Calculated properties

According to r2SCAN+rVV10, Sn3ZnO4 in R3m (at 2 GPa) has a theoretical electronic band gap of 1.3 eV.
According to HSE06@PBE, InGaAlP3 in Cm (+1.5% biaxial strain in the (100) plane, other dimensions held) has a theoretical electronic band gap of 2.0 eV.